r2SCAN with HSE06 band edges gives Al on C's site in 21R-SiC (space group R3m) (site 3a at 0 0 0.27) (remark: further charges may be stable) a zero-phonon energy for hole capture at a centre of charge -1 of 2.35 eV, a relaxation energy E$_{rel}$ (hole capture, initial charge -1) of 0.31 eV, an average vibrational quantum for hole capture by a center of charge -1 of 91 meV, a Huang–Rhys factor (lower bound) for hole capture in the -1 charge state of 3.4, a classical barrier height E$_{b}$ for nonradiative h⁺ capture at q = -1 of 3.39 eV and an emission maximum assuming radiative hole capture by a center of charge -1 of 2.04 eV.